Computed values

Formula  Space group  Case  Theory  Remark  Result
wurtzite AlN  P63mc  Pb on Al's site, charge +1, no free-carrier scattering, 1e20 defects/cm³  r2SCAN + T-matrix and Boltzmann transport  this method missed its lab check on dopants that give free carriers; the defect's scattering is probably a little low  mean phonon-defect scattering rate from the force-constant change alone (2 THz) 0.13 ns⁻¹; mean phonon-defect scattering rate from the force-constant change alone (3 THz) 0.86 ns⁻¹; mean phonon-defect scattering rate from the force-constant change alone (4 THz) 3.6 ns⁻¹; mean phonon-defect scattering rate from the force-constant change alone (6 THz) 57 ns⁻¹; mean phonon-defect scattering rate from the force-constant change alone (8 THz) 77 ns⁻¹; mean phonon-defect scattering rate from the force-constant change alone (12 THz) 29 ns⁻¹
C  Fd-3m, no. 227  manganese at an interstitial site, charge +1, no free-carrier scattering, 1e20 defects/cm³  r2SCAN + T-matrix and Boltzmann transport  this method missed its lab check on dopants that give free carriers; rough, as a distortion around the defect is nearly unstable  mean phonon-defect scattering rate from the force-constant change alone (4 THz) 17 ns⁻¹; mean phonon-defect scattering rate from the force-constant change alone (6 THz) 570 ns⁻¹; mean phonon-defect scattering rate from the force-constant change alone (8 THz) 350 ns⁻¹; mean phonon-defect scattering rate from the force-constant change alone (12 THz) 230 ns⁻¹; mean phonon-defect scattering rate from the force-constant change alone (16 THz) 220 ns⁻¹; mean phonon-defect scattering rate from the force-constant change alone (24 THz) 200 ns⁻¹
MgO  -  hydrogen at an interstitial site, charge +1, no free-carrier scattering, 1e20 defects/cm³  r2SCAN + T-matrix and Boltzmann transport  this method missed its lab check on dopants that give free carriers; the defect's scattering is probably a little low  mean phonon-defect scattering rate from the force-constant change alone (2 THz) 1.4 ns⁻¹; mean phonon-defect scattering rate from the force-constant change alone (3 THz) 8.4 ns⁻¹; mean phonon-defect scattering rate from the force-constant change alone (4 THz) 32 ns⁻¹; mean phonon-defect scattering rate from the force-constant change alone (6 THz) 120 ns⁻¹; mean phonon-defect scattering rate from the force-constant change alone (8 THz) 89 ns⁻¹; mean phonon-defect scattering rate from the force-constant change alone (12 THz) 120 ns⁻¹
cubic BP  -  substitutional antimony on the phosphorus site, neutral, 1e20 defects/cm³  PBEsol (partly with r2SCAN force constants) + T-matrix and Boltzmann transport  the same calculation in r2SCAN missed its lab check  mean phonon-defect scattering rate from the force-constant change alone (1.5 THz) 0.0041 ns⁻¹; mean phonon-defect scattering rate from the force-constant change alone (2 THz) 0.013 ns⁻¹; mean phonon-defect scattering rate from the force-constant change alone (3 THz) 0.075 ns⁻¹; mean phonon-defect scattering rate from the force-constant change alone (4 THz) 0.33 ns⁻¹; mean phonon-defect scattering rate from the force-constant change alone (6 THz) 6.5 ns⁻¹; mean phonon-defect scattering rate from the force-constant change alone (8 THz) 27 ns⁻¹